HSE06 run on Pca2₁ HfO2 with 3.12% Sn on the cation sites, fully relaxed, one Hf31SnO64 special quasirandom structure (SQS), single-domain, x_1 along the long axis and x_3 along P, with P referenced to fluorite (remark: not checked against measurements) finished: piezoelectric strain constant d33 = -2.1 pm/V, piezoelectric strain constant d31 = -5.4 pm/V, piezoelectric strain constant d32 = -1.3 pm/V, piezoelectric strain constant d15 = -4.5 pm/V, piezoelectric strain constant d24 = 4.9 pm/V, thin-film piezoelectric coefficient d33,f along c, substrate-clamped = -3.70 pm/V
r2SCAN run on wurtzite AlN with 25% Mg and 25% Zr on the cation sublattice, stress-free, Al24Mg12Zr12N48 SQS supercell, one configuration, monodomain (remark: the same calculation in r2SCAN+rVV10 missed its lab check) finished: piezoelectric strain constant d33 = 39.1 pm/V, piezoelectric strain constant d31 = -13.7 pm/V, piezoelectric strain constant d15 = -2.7 pm/V, thin-film piezoelectric coefficient d33,f along c, substrate-clamped = 18.71 pm/V